a TiPd7(100) slab in I4/mmm (7.7 Å film) was studied in HSE06, where its work function equals 4.76 eV. In3Ga5P4As4 in Cm was studied in r²SCAN, where its directionally averaged hole effective mass (harmonic mean) equals 0.184 m_e and its ΔE_mix vs. Pmc21 In2PAs and Pmc21 Ga2PAs equals 29.27 meV per atom.